First-principles data

At the r²SCAN+rVV10 level, C6H16Cl4N2Pb [P21/c] shows an electrons per atom (filled shells, Pb 6p) of 1.0, a band centre from the valence band top (filled shells, Pb 6p) of -3.00 eV, an electrons per atom (filled shells, C 2p) of 3.0, a band centre from the valence band top (filled shells, C 2p) of -4.81 eV, an electrons per atom (filled shells, Cl 3p) of 5.6 and a band centre from the valence band top (filled shells, Cl 3p) of -2.02 eV.

According to DFT (r2SCAN), CaPd14Bi [P4/mmm] has an interband ε2 (3 eV) of 10 and an interband ε2 (5 eV) of 5.9.

At the DFT (r2SCAN) level, Th2ZrB6C3 [P6/mmm] shows a unscreened plasma energy of free electrons of 3.32 eV, a least unscreened plasma energy over polarisations of 3.11 eV, a lowest plasmon of 17.41 eV, a sunlight absorbed by an opaque piece of 46 %, a daylight through a 10 nm film of 35 % and a width of hyperbolic range of 0.00 eV.

According to DFT (r2SCAN), HfNi₂Pd intermetallic [P4/mmm] has an interband ε2 (0.5 eV) of 0.85, an interband ε2 (0.75 eV) of 4.4, an interband ε2 (1 eV) of 11, an interband ε2 (1.25 eV) of 17, an interband ε2 (1.5 eV) of 31 and an interband ε2 (2 eV) of 43.